{"compound": "Ta2CuAl5", "space_group": "P4/mmm", "system": "neutral Cu-on-Ta antisite (next to 8 Al and 4 Cu), 32-atom cell, from the pure elements", "method": "HSE06", "remark": "doubtful: it includes the strain energy of another functional's geometry", "formation enthalpy [eV]": 0.24}
{"compound": "Sr2Pt4GaAl3", "space_group": "P-4m2", "system": "neutral Pt vacancy (site 2 of 3), 30-atom cell, from the pure elements", "method": "rMS-RPBEl", "remark": "doubtful: it includes the strain energy of another functional's geometry", "formation enthalpy [eV]": 1.87}
{"compound": "CuAl₅", "space_group": "P3̄m1", "system": "neutral copper-on-aluminum antisite defect (Cu_Al) (site 3 of 3), 24-atom host supercell, Cu-rich regime", "method": "r2SCAN", "formation enthalpy [eV]": -0.09}
{"compound": "GaAlAs2", "space_group": "Cm", "system": "neutral Al vacancy, 40-atom cell, from the pure elements", "method": "HSE06", "remark": "doubtful: it includes the strain energy of another functional's geometry", "formation enthalpy [eV]": 1.85}
{"compound": "Ra₂MgSb₂", "space_group": "Ibam", "system": "neutral magnesium vacancy defect (Vac_Mg), vs. pure elements, 30 atoms/cell", "method": "LDA", "remark": "doubtful: it includes the strain energy of another functional's geometry", "formation enthalpy [eV]": 2.08}
{"compound": "Y₂ZnSb₄", "space_group": "P4̄m2", "system": "neutral antimony vacancy defect (Vac_Sb) (site 2 of 3), vs. pure elements, 28 atoms/cell", "method": "r2SCAN", "formation enthalpy [eV]": 0.83}
{"compound": "TiTaAl4", "space_group": "Cmcm", "system": "neutral N interstitial, 36-atom cell, from the pure elements", "method": "PBEsol", "formation enthalpy [eV]": -0.92}
{"compound": "Pd₂AuAgSn₄", "space_group": "P2/m", "system": "neutral palladium vacancy defect (Vac_Pd) (next to 2 Ag and 6 Sn), vs. pure elements, 32 atoms/cell", "method": "HSE06", "remark": "doubtful: it includes the strain energy of another functional's geometry", "formation enthalpy [eV]": 1.82}